First-principles data

When Ti_Si in L12 Ni3Si (1 of 8 replaced) is calculated with PBEsol, the energy of substitution is 0.27 eV. When Cd_Al in Al4CuPd2 in #123 (1 of 16 replaced) is calculated with PBEsol, the energy of substitution is 0.88 eV. When Sn substituting for Pb in BaCaPb in Pnma (1 in 8) is calculated with PBEsol, the energy of substitution is -0.26 eV. When N_O (2-fold site) in Al2SrGe2O8 in #147 (1 of 24 replaced) is calculated with r2SCAN+D3(BJ), the energy of substitution is 5.46 eV. When As_S (site 4 of 4) in SnHf2S4Se2 in #156 (1 of 16 replaced) is calculated with r2SCAN+D3(BJ), the energy of substitution is 2.95 eV. We ran LDA on Ge_C (next to 4 Si) in Ti2Si3C5 in #44 (1 of 25 replaced) (remark: doubtful: it includes the strain energy of another functional's geometry) and found that its energy of substitution is 2.24 eV. We ran MS-B86bl on Cd_Ag in AgAuF5 in #15 (1 of 4 replaced) (remark: doubtful: it includes the strain energy of another functional's geometry) and found that its energy of substitution is -3.24 eV. When Bi_Ge (next to 2 Ge, 3 Si and 5 W) in MoW4Ge5Si5 in #1 (1 of 10 replaced) is calculated with HSE06 (remark: doubtful: it includes the strain energy of another functional's geometry), the energy of substitution is 3.30 eV. When Au substituting for Co in FeCoNiGa in I-4m2 (1 in 8) is calculated with PBEsol, the energy of substitution is 0.99 eV. We ran PBEsol on Ta substituting for Zr in Ba2ZrTiO6 in P4mm (1 in 4) and found that its energy of substitution is 1.57 eV. We ran HSE06 on Zn_Cu in BiCuAu5 in #123 (1 of 4 replaced) and found that its energy of substitution is -0.40 eV. When Ag_Au in Au2LaGe2 in #139 (1 of 10 replaced) is calculated with HSE06, the energy of substitution is 0.26 eV.